DFT results

formula, space group, system, method, remark, result
Y2SiGe2, C2/m, -, PET-OMAD-S (machine-learned potential), -, mixing energy relative to Y2Ge3 and Y2Si3 in the Immm structure 10.65 meV atom⁻¹
ZnCd6S7, F222, "substitutional Hg on the Cd site (site 1 of 3), 1 out of 12", MS1, doubtful: it includes the strain energy of another functional's geometry, substitution energy 1.04 eV
V5W4Cr, P4/mmm, "(110) surface, 6.4 Å film", HSE12s, -, DOS within ~0.2 eV of E_F 0.808 states/eV per atom
CaZn2Al2, -, "(100) film, about 8 Å thick", HSE06, doubtful, DOS within ~0.2 eV of E_F 0.370 states/eV per atom